Simulation summary

Crystal, Symmetry, Case, Theory, Remark, Result
monoclinic hafnium dioxide, P2₁/c, "Sn_Hf–N_O complex, charge +2, spin 1/2, on the O site with 3 Hf at a mean 2.08 Å, about C1 symmetry, nucleus: O with 3 Hf at 2.05 to 2.15 Å, 2.6 Å from the atom with the most spin", DD-PBE0 on HSE06 geometries, "the sign means little, as η is near 1", C_Q(¹⁷O) 0.75 MHz
hafnium(IV) silicate (HfSiO₄), I4₁/amd, "Y_Hf–N_O complex, charge 0, spin 1, about Cs symmetry, nucleus: O with 1 Si at 1.62 Å, 1 Hf at 2.18 Å and 1 Y at 2.25 Å, 2.67 Å from the atom with the most spin", r2SCAN on HSE06 geometries, -, C_Q(¹⁷O) -2.91 MHz; net spin within the atom's Voronoi cell 0.021 electrons
cubic Y2O3, Ia-3, "Cl on O's site, charge 0, spin 1/2, about C1 symmetry, nucleus: O with 4 Y at 2.22 to 2.30 Å, 4.24 Å from the atom with the most spin", r2SCAN on HSE06 geometries, -, C_Q(¹⁷O) -0.72 MHz; net spin within the atom's Voronoi cell 0.042 electrons
MgO, Fm-3m, "B on Mg's site next to B on Mg's site, charge +1, spin 1/2, about C2 symmetry, nucleus: O with 1 B at 1.43 Å and 4 Mg at 2.01 to 2.41 Å, 1.43 Å from the atom with the most spin, mean of 2 alike", r2SCAN on HSE06 geometries, this charge is never the stable one, C_Q(¹⁷O) -4.66 MHz; net spin within the atom's Voronoi cell 0.065 electrons
hafnium zirconate (HfZrO₄), Pc, "Sc_Hf–C_O complex, polar orthorhombic phase, Hf and Zr in alternate (001) planes, charge 0, spin 1/2, on the O site with 2 Hf and 1 Zr at a mean 2.11 Å, about C1 symmetry, nucleus: O with 2 Hf at 2.13 to 2.18 Å and 2 Zr at 2.16 to 2.28 Å, 4.39 Å from the atom with the most spin", r2SCAN on HSE06 geometries, this charge is never the stable one, C_Q(¹⁷O) -1.30 MHz; net spin within the atom's Voronoi cell 0.020 electrons
α-aluminium oxide, -, "Ag_Al, charge +1, spin 1/2, about C1 symmetry, nucleus: O with 3 Al at 1.85 to 1.99 Å and 1 Ag at 2.12 Å, 2.12 Å from the atom with the most spin", r2SCAN on HSE06 geometries, "the sign means little, as η is near 1", C_Q(¹⁷O) -2.87 MHz
hexagonal lanthanum(III) oxide, -, "Hᵢ–Al_La complex, charge 0, spin 1/2, about C1 symmetry, nucleus: O with 4 La at 2.33 to 2.39 Å, 2.39 Å from the atom with the most spin", r2SCAN on HSE06 geometries, this charge is never the stable one; the cell is far too small for this state, C_Q(¹⁷O) 0.85 MHz; net spin within the atom's Voronoi cell 0.071 electrons
monoclinic ZrO2, P21/c, "Nb on Zr's site next to interstitial H, charge -1, spin 1/2, about C1 symmetry, nucleus: O with 3 Zr at 2.15 to 2.20 Å, 1 H at 2.26 Å and 1 Nb at 2.26 Å, 2.26 Å from the atom with the most spin", PBEsol on HSE06 geometries, "the sign means little, as η is near 1", C_Q(¹⁷O) 1.01 MHz
zircon-type ZrSiO₄, -, "V_O–Y_Zr complex, charge 0, spin 1/2, about Cs symmetry, nucleus: O with 1 Si at 1.61 Å and 2 Zr at 2.23 to 2.25 Å, 1.61 Å from the atom with the most spin", r2SCAN on HSE06 geometries, this charge is never the stable one, C_Q(¹⁷O) 3.28 MHz; net spin within the atom's Voronoi cell 0.088 electrons
wurtzite ZnO, P63mc, "S on O's site, charge +1, spin 1/2, about C1 symmetry, nucleus: O with 4 Zn at 1.94 to 1.99 Å, 3.28 Å from the atom with the most spin", DD-PBE0 on HSE06 geometries, "this charge is never the stable one; not fully relaxed; probably depends on the cell's size; sensitive to the k-mesh; the sign means little, as η is near 1", C_Q(¹⁷O) 0.59 MHz
hexagonal germanium oxide, -, "Mg_Ge, charge +1, spin 3/2, about C2 symmetry, nucleus: O with 1 Ge at 1.75 Å and 1 Mg at 1.90 Å, 3.06 Å from the atom with the most spin, mean of 2 alike", r2SCAN on HSE06 geometries, "a lower, rearranged state exists; the ground state is unsure", C_Q(¹⁷O) 7.35 MHz; net spin within the atom's Voronoi cell 0.485 electrons
rutile tin(IV) oxide, -, "Os_Sn, charge +1, spin 3/2, about D2h symmetry, nucleus: O with 1 Os at 1.96 Å and 2 Sn at 2.11 to 2.13 Å, 1.96 Å from the atom with the most spin, mean of 4 alike", r2SCAN on HSE06 geometries, -, C_Q(¹⁷O) 5.88 MHz; net spin within the atom's Voronoi cell 0.141 electrons
alpha-quartz silicon(IV) oxide, -, "Pb_Si, charge -1, spin 1/2, about C1 symmetry, nucleus: O with 1 Si at 1.58 Å and 1 Pb at 2.13 Å, 2.13 Å from the atom with the most spin", DD-PBE0 on HSE06 geometries, "the sign means little, as η is near 1", C_Q(¹⁷O) 4.22 MHz
beta-gallia, C2/m, "Zr_Ga–Li_Ga complex, charge +1, spin 1, on the Ga site with 4 O at a mean 1.84 Å and the Ga site with 6 O at a mean 2.00 Å, about C1 symmetry, nucleus: O with 3 Ga at 1.86 to 2.00 Å, 4.95 Å from the atom with the most spin", r2SCAN on HSE06 geometries, -, C_Q(¹⁷O) 3.16 MHz; net spin within the atom's Voronoi cell 0.151 electrons
rutile TiO2, P42/mnm, "Pd on Ti's site, charge +2, spin 1, about Cs symmetry, nucleus: O with 3 Ti at 1.93 to 2.10 Å, 2.69 Å from the atom with the most spin", r2SCAN on HSE06 geometries, "a lower, rearranged state exists", C_Q(¹⁷O) -1.60 MHz; net spin within the atom's Voronoi cell 0.087 electrons